Be solute at the Σ5(210)[001] STGB in bcc Mo (substitutional at the most compressed Mo site, one solute per 0.89 nm²) was studied in DFT-r2SCAN (remark: this method missed its lab check), where its energy of the segregated solute minus that of the solute on a substitutional site in bulk Mo equals -0.64 eV.